{"formula": "unpassivated (010)-oriented NiSi (Pnma axes, with b the smallest lattice constant)", "case": "reaction SiMe3(NMe2) → SiMe3* + NMe2* (SiMe3(NMe2) = (dimethylamino)trimethylsilane), in-plane cell area 1.13 nm²", "xc": "r2SCAN+rVV10", "remark": "the slab has a lower form", "Bader charge of the reacting Ni atom at the transition state [e]": -0.33, "Bader charge of the reacting N atom at the transition state [e]": -1.52}